As4I3P3, isolated sheet, +1% equibiaxial in-plane strain by HSE06@PBE (remark: doubtful) => electron affinity 5.1 eV
hexagonal MoSe2Te2W (space group P-6m2, #187), +2.25% axial strain in the [1-100] direction by optB88-vdW => hole mass (harmonic mean over directions) 0.833 m_e, energy relative to the unstrained cell 4.737 meV/atom, uniaxial stress, positive in tension 2.821 GPa